Calculated properties

| Compound | Space group | Method | Result |
|---|---|---|---|
| potassium pentavanadate | P31m | r2SCAN | n(K 3p) per atom summed over filled states 6.0; potassium 3p band centre (filled states only, valence band top at zero) -11.00 eV; n(V 3d) per atom summed over filled states 2.9; vanadium 3d band centre (filled states only, valence band top at zero) -3.22 eV; n(O 2p) per atom summed over filled states 4.8; oxygen 2p band centre (filled states only, valence band top at zero) -2.14 eV |
| Sc₂Au₂Sn | P4/mbm | r2SCAN | imaginary dielectric function ε2 (interband only) at 3 eV 14; imaginary dielectric function ε2 (interband only) at 5 eV 8.1 |
| SrY8 | Fmmm | r2SCAN | elastic stiffness C44 29.9 GPa; elastic stiffness C55 28.6 GPa; elastic stiffness C66 32.2 GPa |
| Ta₃Mo₂Ir | P4/mmm | r2SCAN | average Ta Bader charge 0.89 e; average Mo Bader charge -0.55 e; average Ir Bader charge -1.57 e |